DFT results

- GdZn (Pm-3m): DFT (r2SCAN) DOS at the Fermi level 0.61 per eV per atom
- Ni3Zn5 (Cmmm, orthorhombic): DFT (r2SCAN) DOS at the Fermi level 0.41 per eV per atom
- Hf3Pd2ZnAl3 (P-62m): DFT (r2SCAN) DOS at the Fermi level 0.44 per eV per atom
- Cu3SeS (Ama2, orthorhombic): DFT (r2SCAN) DOS at the Fermi level 0.50 per eV per atom
- Zr6PdC4 (Cmcm, orthorhombic): DFT (r2SCAN) DOS at the Fermi level 0.32 per eV per atom
- Ba8Pd2Pt3 (C2/m, monoclinic): DFT (r2SCAN) DOS at the Fermi level 0.40 per eV per atom
- Y5Ir2Pd (I4/mcm): DFT (r2SCAN) DOS at the Fermi level 0.88 per eV per atom
- RhIrPt14 (Amm2): DFT (r2SCAN) DOS at the Fermi level 1.58 per eV per atom
- MoFeRuZn (F-43m): DFT (r2SCAN) DOS at the Fermi level 0.72 per eV per atom
- ZrTa4Mn5 (P4/mmm): DFT (r2SCAN) DOS at the Fermi level 0.36 per eV per atom
- CaRuSb2 (P4/nmm, tetragonal): DFT (r2SCAN) DOS at the Fermi level 0.43 per eV per atom
- Cu2Au4ZnIn (R-3m): DFT (r2SCAN) DOS at the Fermi level 0.27 per eV per atom